DFT results

Ba₅Bi₂O₂ (P4/mmm), neutral Hᵢ center, 36-atom supercell, referenced to the pure elements by HSE (remark: doubtful: it includes the strain energy of another functional's geometry) => formation energy 0.25 eV
Ag₂AlAsS₄ (P1), neutral Heᵢ center, 32-atom supercell, referenced to the pure elements by BEEF-vdW (remark: doubtful: it includes the strain energy of another functional's geometry) => formation energy 0.71 eV